DFT results

Compound	Space group	Case	Functional	net spin moment [μB/atom]
Pt3Ni5	P4/mmm	(110) surface, 5.6 Å film	PBEsol	0.6
Sr2Mn3As2O2	I4/mmm	(100) surface, 3.9 Å film	r2SCAN	1.7
FeGa2Al6	#189	-	WC	0.0
(010)-oriented PbCuF4 surface	#12	11.5 Å thick layer	BEEF-vdW	0.2